When Cu3Ag2In in C2, monoclinic is calculated with PBEsol, the mean distance from the Cu site to its 12 nearest neighbours is 2.771 Å.
When Co2PtCu8 in C2/m, monoclinic is calculated with r²SCAN, the mean distance from the Cu site to its 12 nearest neighbours is 2.567 Å.